Calculated properties

compound, space group, method, remark, result
Nb4AlSnC2, P-6m2, PET-OMAD-S (machine-learned potential), -, shear modulus (VRH average) 88.51 GPa; Hill Young's modulus EH 224.2 GPa; single-crystal elastic constant C11 258.5 GPa; single-crystal elastic constant C12 91.51 GPa; single-crystal elastic constant C13 119.0 GPa; single-crystal elastic constant C33 265.1 GPa
Be2CdPbSe4, I-4, PET-OMat-S (machine-learned potential), -, shear modulus (VRH average) 6.94 GPa; Hill Young's modulus EH 19.86 GPa; single-crystal elastic constant C11 81.67 GPa; single-crystal elastic constant C12 42.37 GPa; single-crystal elastic constant C13 42.50 GPa; single-crystal elastic constant C33 45.79 GPa
Hg₃Zn₄Te₇, #119, Stillinger-Weber (force field), -, shear modulus (VRH average) 17.12 GPa; Hill Young's modulus EH 45.86 GPa; single-crystal elastic constant C11 76.75 GPa; single-crystal elastic constant C12 30.83 GPa; single-crystal elastic constant C13 37.45 GPa; single-crystal elastic constant C33 64.54 GPa
ZrOTe, #129, r2SCAN, -, shear modulus (VRH average) 29.97 GPa; Hill Young's modulus EH 73.47 GPa; single-crystal elastic constant C11 207.8 GPa; single-crystal elastic constant C12 58.72 GPa; single-crystal elastic constant C13 7.27 GPa
LuSbO₄, #12, SevenNet-l3i5 (machine-learned potential), -, shear modulus (VRH average) 40.84 GPa; Hill Young's modulus EH 111.1 GPa; Voigt-Reuss-Hill Poisson ratio ν_VRH 0.359; polycrystalline longitudinal sound velocity 5.305 km s⁻¹; polycrystalline shear wave velocity 2.485 km s⁻¹; Debye temperature ΘD from the average sound velocity 337.0 K
ordered InAs₀.₈Sb₀.₂, #119, PET-OMAD-S+D3(BJ) (machine-learned potential), -, shear modulus (VRH average) 23.98 GPa; Hill Young's modulus EH 63.06 GPa; single-crystal elastic constant C11 94.12 GPa; single-crystal elastic constant C12 29.59 GPa; single-crystal elastic constant C13 46.79 GPa; single-crystal elastic constant C33 76.36 GPa
GeSiO4, C2221, r2SCAN, -, shear modulus (VRH average) 30.40 GPa; Hill Young's modulus EH 56.32 GPa; highest phonon frequency at q = 0 for the cell used in the calculation 1118 1/cm; Voigt-Reuss-Hill Poisson ratio ν_VRH -0.074; polycrystalline longitudinal sound velocity 4.230 km s⁻¹; polycrystalline shear wave velocity 3.092 km s⁻¹
Ag₄SnSb, #12, PBEsol, -, shear modulus (VRH average) 28.33 GPa; Hill Young's modulus EH 76.47 GPa; Voigt-Reuss-Hill Poisson ratio ν_VRH 0.349; polycrystalline longitudinal sound velocity 3.617 km s⁻¹; polycrystalline shear wave velocity 1.740 km s⁻¹; Debye temperature ΘD from the average sound velocity 215.0 K
SrCdSSe, #160, PBEsol, -, shear modulus (VRH average) 21.50 GPa; Hill Young's modulus EH 57.60 GPa; single-crystal elastic constant C11 89.95 GPa; single-crystal elastic constant C12 51.01 GPa; single-crystal elastic constant C13 42.64 GPa
CuGa₂PSe₂, #119, PBEsol, -, shear modulus (VRH average) 36.00 GPa; Hill Young's modulus EH 93.14 GPa; single-crystal elastic constant C11 130.9 GPa; single-crystal elastic constant C12 34.55 GPa; single-crystal elastic constant C13 59.60 GPa
NbVN2, Imm2, SevenNet-l3i5 (machine-learned potential), -, shear modulus (VRH average) 106.6 GPa; Hill Young's modulus EH 282.7 GPa; Voigt-Reuss-Hill Poisson ratio ν_VRH 0.326; polycrystalline longitudinal sound velocity 7.617 km s⁻¹; polycrystalline shear wave velocity 3.869 km s⁻¹; Debye temperature ΘD from the average sound velocity 598.8 K
CsYCdI₆, #149, PBEsol, -, shear modulus (VRH average) 3.38 GPa; Hill Young's modulus EH 9.14 GPa; single-crystal elastic constant C11 18.45 GPa; single-crystal elastic constant C12 9.01 GPa; single-crystal elastic constant C13 8.23 GPa
WSn₂, #140, PET-OMAD-S (machine-learned potential), -, shear modulus (VRH average) 73.58 GPa; Hill Young's modulus EH 186.0 GPa; single-crystal elastic constant C11 227.6 GPa; single-crystal elastic constant C12 67.69 GPa; single-crystal elastic constant C13 78.34 GPa; single-crystal elastic constant C33 285.1 GPa
ordered Ba₀.₅Sr₀.₅CaSn, #31, CAM-B3LYP+SOC, -, "shear modulus (VRH average) 22.72 GPa; Hill Young's modulus EH 55.26 GPa; highest phonon frequency at q = 0 for the cell used in the calculation 184.0 1/cm; E_mix (ref. BaCaSn and SrCaSn, both Pnma) 4.413 meV per atom; Voigt-Reuss-Hill Poisson ratio ν_VRH 0.216; polycrystalline longitudinal sound velocity 3.910 km s⁻¹"
ordered Hg₀.₂Zn₀.₈S₀.₆Te₀.₄, #44, PBEsol, -, shear modulus (VRH average) 23.68 GPa; Hill Young's modulus EH 62.98 GPa; Voigt-Reuss-Hill Poisson ratio ν_VRH 0.330; polycrystalline longitudinal sound velocity 4.039 km s⁻¹; polycrystalline shear wave velocity 2.034 km s⁻¹
HfTi2Cu3, P-3m1, PET-OMat-S (machine-learned potential), -, shear modulus (VRH average) 33.94 GPa; Hill Young's modulus EH 93.17 GPa; single-crystal elastic constant C11 181.2 GPa; single-crystal elastic constant C12 91.58 GPa; single-crystal elastic constant C13 88.41 GPa; single-crystal elastic constant C33 197.2 GPa
HfV₂C₂, #166, PET-OMAD-S (machine-learned potential), -, shear modulus (VRH average) 111.1 GPa; Hill Young's modulus EH 284.4 GPa; single-crystal elastic constant C11 419.9 GPa; single-crystal elastic constant C12 108.1 GPa; single-crystal elastic constant C13 123.0 GPa; single-crystal elastic constant C33 388.3 GPa
M'-LuTaO₄, #13, r2SCAN, -, shear modulus (VRH average) 75.91 GPa; Hill Young's modulus EH 194.7 GPa; Voigt-Reuss-Hill Poisson ratio ν_VRH 0.282; polycrystalline longitudinal sound velocity 5.074 km s⁻¹; polycrystalline shear wave velocity 2.795 km s⁻¹
W₄GaC₂As, #187, PET-OMAD-S (machine-learned potential), doubtful: the cell is unstable against strain in DFT, shear modulus (VRH average) 77.11 GPa; Hill Young's modulus EH 206.6 GPa; single-crystal elastic constant C11 302.3 GPa; single-crystal elastic constant C12 138.2 GPa; single-crystal elastic constant C13 189.8 GPa; single-crystal elastic constant C33 295.9 GPa
Hf₃TaBi₂P₂, #156, PET-OMAD-S (machine-learned potential), -, shear modulus (VRH average) 56.29 GPa; Hill Young's modulus EH 146.7 GPa; single-crystal elastic constant C11 171.8 GPa; single-crystal elastic constant C12 81.19 GPa; single-crystal elastic constant C13 111.7 GPa; single-crystal elastic constant C33 171.7 GPa
MoPt, #123, PET-OMAD-S (machine-learned potential), -, shear modulus (VRH average) 155.3 GPa; Hill Young's modulus EH 394.2 GPa; single-crystal elastic constant C11 555.9 GPa; single-crystal elastic constant C12 130.2 GPa; single-crystal elastic constant C13 180.5 GPa; single-crystal elastic constant C33 467.3 GPa
Cs₅AuI₄, #139, PET-OMat-S (machine-learned potential), -, shear modulus (VRH average) 3.90 GPa; Hill Young's modulus EH 10.11 GPa; single-crystal elastic constant C11 13.24 GPa; single-crystal elastic constant C12 8.63 GPa; single-crystal elastic constant C13 2.92 GPa; single-crystal elastic constant C33 18.77 GPa
LaAg₂Zn, #166, MACE-MPA-0 (machine-learned potential), -, shear modulus (VRH average) 22.91 GPa; Hill Young's modulus EH 61.55 GPa; single-crystal elastic constant C11 99.14 GPa; single-crystal elastic constant C12 49.84 GPa; single-crystal elastic constant C13 51.23 GPa; single-crystal elastic constant C33 87.23 GPa
BaGeF₆, #225, PET-MAD-S 1.6 (machine-learned potential), -, shear modulus (VRH average) 12.50 GPa; Hill Young's modulus EH 34.55 GPa; single-crystal elastic constant C11 112.0 GPa; single-crystal elastic constant C12 17.17 GPa; single-crystal elastic constant C44 2.74 GPa; Voigt-Reuss-Hill Poisson ratio ν_VRH 0.382
In2Al3P4As, R3m, GFN1-xTB (tight binding), -, shear modulus (VRH average) 25.49 GPa; Hill Young's modulus EH 67.83 GPa; single-crystal elastic constant C11 101.8 GPa; single-crystal elastic constant C12 49.29 GPa; single-crystal elastic constant C13 43.30 GPa; single-crystal elastic constant C33 125.9 GPa
NbRuZn₂, #123, PET-MAD-S 1.6 (machine-learned potential), -, shear modulus (VRH average) 44.86 GPa; Hill Young's modulus EH 123.0 GPa; single-crystal elastic constant C11 225.2 GPa; single-crystal elastic constant C12 212.2 GPa; single-crystal elastic constant C13 91.02 GPa; single-crystal elastic constant C33 220.7 GPa
Ti₃Mo₂WGe₂Si, #38, MACE-MPA-0 (machine-learned potential), -, "shear modulus (VRH average) 88.53 GPa; Hill Young's modulus EH 230.0 GPa; highest phonon frequency at q = 0 for the cell used in the calculation 478.1 1/cm; E_mix (ref. Ti₃Mo₃Ge₂Si and Ti₃W₃Ge₂Si, both P6̄2m) -1.024 meV per atom; Voigt-Reuss-Hill Poisson ratio ν_VRH 0.299; polycrystalline longitudinal sound velocity 6.133 km s⁻¹"
Cd₆Se₄TeS, #8, Stillinger-Weber (force field), -, shear modulus (VRH average) 29.83 GPa; Hill Young's modulus EH 75.22 GPa; Voigt-Reuss-Hill Poisson ratio ν_VRH 0.261; polycrystalline longitudinal sound velocity 4.038 km s⁻¹; polycrystalline shear wave velocity 2.297 km s⁻¹; Debye temperature ΘD from the average sound velocity 249.9 K
ordered CsBeBr₀.₅Cl₂.₅, #8, PBEsol, -, "shear modulus (VRH average) 5.29 GPa; Hill Young's modulus EH 13.70 GPa; highest phonon frequency at q = 0 for the cell used in the calculation 624.1 1/cm; E_mix (ref. CsBeCl₃ and CsBeBr₃, both C2/m) 4.350 meV per atom; Voigt-Reuss-Hill Poisson ratio ν_VRH 0.295; polycrystalline longitudinal sound velocity 2.410 km s⁻¹"
Zr₈FeNiCo₂, #89, PET-OMat-S (machine-learned potential), -, "shear modulus (VRH average) 17.39 GPa; Hill Young's modulus EH 49.62 GPa; highest phonon frequency at q = 0 for the cell used in the calculation 223.8 1/cm; E_mix (ref. Zr₄FeCo and Zr₄NiCo, both I422) 0.078 meV per atom; Voigt-Reuss-Hill Poisson ratio ν_VRH 0.426; polycrystalline longitudinal sound velocity 4.350 km s⁻¹"
WV₂, #227, PET-OMAD-S (machine-learned potential), -, shear modulus (VRH average) 83.24 GPa; Hill Young's modulus EH 222.8 GPa; single-crystal elastic constant C11 353.2 GPa; single-crystal elastic constant C12 168.1 GPa; single-crystal elastic constant C44 77.57 GPa; Voigt-Reuss-Hill Poisson ratio ν_VRH 0.338
Ba₂CuAu, #160, PET-OMat-S (machine-learned potential), -, shear modulus (VRH average) 6.54 GPa; Hill Young's modulus EH 16.01 GPa; single-crystal elastic constant C11 41.99 GPa; single-crystal elastic constant C12 16.37 GPa; single-crystal elastic constant C13 1.44 GPa; single-crystal elastic constant C33 5.75 GPa